r2SCAN+rVV10 with HSE06 band edges run on MoS2 (0001) [R3m]/CuAlO2 (11-20) [R-3m] heterointerface finished: valence-band offset (MoS2 minus CuAlO2) = 0.165 eV, conduction-band offset (MoS2 minus CuAlO2) = -1.92 eV
r2SCAN+rVV10 with HSE06 band edges run on InN (10-10) [P63mc]/GaN (11-20) [P63mc] heterointerface finished: valence-band offset (InN minus GaN) = 0.653 eV, conduction-band offset (InN minus GaN) = -1.86 eV [lab value: InN on GaN: Schottky barrier for electrons 1.25 eV (300 to 400 K, InN/GaN heterojunction, nearly temperature independent, current-voltage); the interface of GaN with InN (wurtzite): valence band offset 0.93 eV (InN's edge is the higher, film, InN grown on GaN, c-plane sapphire substrate, XPS)]
r2SCAN+rVV10 with HSE06 band edges run on ZnAl2Se4 (100) [I-4]/MoS2 (0001) [R3m] heterointerface finished: valence-band offset (ZnAl2Se4 minus MoS2) = -1.65 eV, conduction-band offset (ZnAl2Se4 minus MoS2) = 0.172 eV
r2SCAN+rVV10 with HSE06 band edges run on Cu3TaTe4 (100) [P-43m]/Ge (110) [Fd-3m] heterointerface finished: valence-band offset (Cu3TaTe4 minus Ge) = -0.710 eV, conduction-band offset (Cu3TaTe4 minus Ge) = 0.251 eV